First-principles data

At the r2SCAN on r2SCAN+rVV10 geometries level, a C atom (in C2H8NOTi; bonded to 3 H and N; one of 2 alike) of the adsorbed product of the step (O)2Ti(NMe2)2* + H2O → (O)2Ti(NMe2)(OH)* + HNMe2 (earlier: Ti(NMe2)4 binds at O-H and loses NMe2 as HNMe2, then the grafted group loses NMe2 as HNMe2 to another O-H) on hydroxylated anatase TiO2(001), with 4.7 terminal OH per nm² (coverage 0.78 per nm²) (remark: the real surface's full reconstruction is left out; one NMe2 had taken a further hydrogen beforehand, which the equation doesn't show; the product may have lower forms) shows a Q_Bader of C (ground state) of 0.29 e, a C Bader charge (core-hole state, incl. hole charge) of -0.78 e and a gain in QTAIM electron population of the adsorbate due to the core hole (exaggerates the charge transfer) of 0.16.

According to r2SCAN on r2SCAN+rVV10 geometries, a C atom (in a molecule with no bond to the surface; bonded to 3 C) of intact adsorbed benzaldehyde on Ru(0001) slab with H adatoms in threefold fcc sites at full monolayer coverage (areal coverage of 0.99 per square nanometer) (remark: a charge-transfer final state, so the main line may lie higher) has a C Bader charge (core-hole state, incl. hole charge) of -1.25 e and a gain in QTAIM electron population of the adsorbate due to the core hole (exaggerates the charge transfer) of 0.64.

At the r2SCAN meta-GGA level, a substitutional scandium impurity at the silicon site neighboring a substitutional vanadium impurity at the silicon site in 4H-CSi (4H, charge 0, sites Si[4 C, 1.88–1.89 Å] and Si[4 C, 1.89–1.90 Å]) shows a Q_C (Bader, single atom at r = 1.3 Å from the defect centre) of -2.10 e, a Q_C (Bader, single atom at r = 2.0 Å from the defect centre) of -2.38 e, an average net Bader charge of 2 carbon atoms at a distance of 2.7 Å from the defect centre of -2.63 e, an average net Bader charge of 2 silicon atoms at a distance of 2.7 Å from the defect centre of 2.74 e, an average net Bader charge of 2 carbon atoms at a distance of 3.0 Å from the defect centre of -2.37 e and a Q_C (Bader, single atom at r = 3.5 Å from the defect centre) of -2.64 e.

According to r2SCAN on r2SCAN+rVV10 geometries, a C atom (in C10H14CuO4; bonded to O and 2 C; one of 4 alike) of the adsorbed product of the step Cu(acac)2 → Cu(acac)* + acac* on pristine copper (111) substrate (areal coverage of 1.14 per square nanometer) (remark: the product may have lower forms) has a Q_Bader of C (ground state) of 0.82 e, a C Bader charge (core-hole state, incl. hole charge) of -0.34 e, a gain in QTAIM electron population of the adsorbate due to the core hole (exaggerates the charge transfer) of 0.88 and a range (max − min) of C 1s shifts over like atoms in the initial-state approximation of 0.09 eV.

According to r2SCAN on r2SCAN+rVV10 geometries, a C atom (bonded to 3 H and Al) of intact adsorbed AlMeCl2 on hydroxylated m-HfO2(-111) slab with 2.3 singly coordinated and 2.3 bridge-bonded OH groups per nm² of surface (areal coverage of 0.76 per square nanometer) (remark: a bond of the surface opens) has a Q_Bader of C (ground state) of -0.68 e, a C Bader charge (core-hole state, incl. hole charge) of -1.35 e and a gain in QTAIM electron population of the adsorbate due to the core hole (exaggerates the charge transfer) of 0.15.

According to r2SCAN on r2SCAN+rVV10 geometries, a C atom (bonded to 3 H and O) of intact adsorbed MeOH on bare (010) face of beta-Ga2O3 (areal coverage of 0.73 per square nanometer) (remark: the surface is metastable, as it has a lower form) has a Q_Bader of C (ground state) of 0.47 e, a C Bader charge (core-hole state, incl. hole charge) of -0.61 e and a gain in QTAIM electron population of the adsorbate due to the core hole (exaggerates the charge transfer) of 0.15.

At the r2SCAN on r2SCAN+rVV10 geometries level, a C atom (bonded to 2 H, and to N and Ti of the surface) of intact adsorbed CH2 on pristine TiN (100) facet (areal coverage of 0.86 per square nanometer) shows a Q_Bader of C (ground state) of 0.07 e, a C Bader charge (core-hole state, incl. hole charge) of -0.84 e and a gain in QTAIM electron population of the adsorbate due to the core hole (exaggerates the charge transfer) of 1.05.

At the r2SCAN meta-GGA level, a substitutional carbon impurity at the nitrogen site neighboring a substitutional lithium impurity at the aluminum site in wurtzite AlN (P6_3mc, hexagonal) (charge -1, atom: C with 3 Al at 1.93 Å and 1 Li at 2.49 Å, part of the defect) shows a QTAIM atomic charge of C in the ground state of -1.87 e.